Calculated properties

According to r2SCAN, Ni₄Au in C2/m has a formation energy per atom of 0.18 eV per atom. At the PBEsol level, Ba₂SrCaO₄ in P2/m (+1.8% shear strain between [100] and [010]) shows a low-frequency dielectric constant of 56.0. At the rVV10 level, CdI2-type GeI₂ (+1.5% biaxial strain in the (0001) plane, other dimensions held) (remark: without LO-TO splitting) shows a highest optical phonon frequency at Γ of 156 1/cm. According to r2SCAN, Na2Rh in Fm-3m has a volume of 27.5 Å3/atom.